Computed values

Q: What does DFT (LDA) give for chalcopyrite copper indium diselenide?
A: The lowest optical phonon at the zone centre (negative if imaginary) is 53.56 cm⁻¹.

Q: What does DFT (r2SCAN) give for ordered Ba0.5Sr0.5SnN2 (#82) (uniaxial [110] strain of -1%)?
A: The lattice constant c is 7.872 Å, the density is 6.044 g/cm³, the mean distance to the nearest neighbour is 2.223 Å, the shortest distance from Ba to its first shell of neighbours is 2.717 Å, the longest distance from Ba to its first shell of neighbours is 2.717 Å and the mean transverse strain is 0.479 %.

Task: estimate the RPA@r2SCAN result for Ni2HfSi2 (#139).
Answer: energy of formation -0.7 eV per atom

Q: What does DFT (PBEsol) give for LaNbO4 (I41/a)?
A: The energy of formation is -3.2 eV per atom.

Q: What does hybrid DFT (HSE06) give for BaP (#189) (same cell size and shape as CaP)?
A: The theoretical band gap is 0.6 eV.

Q: What does SCAN+rVV10 give for ordered Ba0.5Ca0.5Y2 (#123)?
A: The theoretical band gap is 0.0 eV.

Q: What does Stillinger-Weber (force field) give for Zn3S2Te (#119) (uniaxial [001] strain of -1.5%)?
A: The energy relative to the unstrained cell is 0.981 meV/atom and the uniaxial stress, positive in tension is -0.915 GPa.

Q: What does hybrid DFT (HSE06) give for Pb3Lu6O2 (#139) (remark: without LO-TO splitting)?
A: The top optical phonon is 350 cm⁻¹.

Task: estimate the DFT (LDA) result for BaSrAg2Zn2 (P-3m1) (remark: doubtful).
Answer: density of states within about 0.2 eV of the Fermi level 0.607 states/eV per atom

Q: What does optB86b-vdW+U give for CaAuGe (P-6m2)?
A: The density of states within about 0.2 eV of the Fermi level is 0.316 states/eV per atom and the mean Fermi velocity is 7.035 10⁵ m/s.

Task: estimate the MACE-MPA-0 (machine-learned potential) result for Zr3Ga2ScN6 (#12).
Answer: transverse speed of sound in a polycrystal 4.034 km/s and elastic Debye temperature 592.5 K

Q: What does PET-OMAD-S (machine-learned potential) give for RuZrLiSb (#216)?
A: The bulk modulus is 136 GPa.

Q: What does vdW-DF-C09 give for PNO (#9) ((001) plane strained biaxially by +1.5%)?
A: The energy relative to the unstrained cell is 1.048 meV/atom and the mean in-plane stress, positive in tension is 0.941 GPa.

Q: What does evGW0@r2SCAN give for CdHgS2 (I-42d)?
A: The theoretical band gap is 1.1 eV.

Task: estimate the DFT (LDA) result for InScAl3N5 (R3m) (remark: doubtful: it includes the strain energy of another functional's geometry).
Answer: energy of formation -1.3 eV per atom

Q: What does DFT (PBEsol) give for GaIrHfMg (#216)?
A: The energy of formation is -0.5 eV per atom.

Q: What does SevenNet-0 (machine-learned potential) give for L21 AlRu2Nb?
A: The lowest optical phonon at the zone centre (negative if imaginary) is 28.17 cm⁻¹.

Q: What does hybrid DFT (HSE06) give for ZnRuZr2 (#123)?
A: The density of states within about 0.2 eV of the Fermi level is 0.245 states/eV per atom.

Q: What does DFT (r2SCAN) give for Cd4Se3Te (Cmmm)?
A: The density is 6.960 g/cm³, the mean distance to the nearest neighbour is 2.861 Å, the lattice constant a is 8.207 Å, the lattice constant b is 11.55 Å, the lattice constant c is 4.099 Å and the mean distance from the Cd site to its 6 nearest neighbours is 2.896 Å.

Q: What does GFN1-xTB (tight binding) give for ordered Sn0.125Ge0.125Si0.75 (#8)?
A: The lowest optical phonon at the zone centre (negative if imaginary) is 51.95 cm⁻¹.

Task: estimate the DFT (PBEsol) result for Ca2SF2 (I4/mmm).
Answer: volume 16 Å³ per atom

Q: What does DFT (PBEsol) give for Nb2ZnB6 (#191)?
A: The density of states within about 0.2 eV of the Fermi level is 0.189 states/eV per atom, the shear modulus (Hill average) is 179.8 GPa, the Young's modulus (Hill average) is 439.0 GPa, the elastic constant C11 is 555.0 GPa, the elastic constant C12 is 138.1 GPa and the elastic constant C13 is 137.9 GPa.

Task: estimate the DFT (r2SCAN) result for GaTiIr2 (#225).
Answer: volume 14 Å³ per atom

Task: estimate the DFT (PBEsol) result for AlCuHf2 (#47).
Answer: bulk modulus 124 GPa